Computed values

La2Pd4CuGa3 (P-4m2), neutral Pd vacancy (site 3 of 3), 30-atom cell, from the pure elements; DFT-PBEsol; E_form: 1.42 eV
SrRu2SiP (I4mm), neutral Sr vacancy, 25-atom cell, from the pure elements; DFT-r2SCAN; E_form: 3.88 eV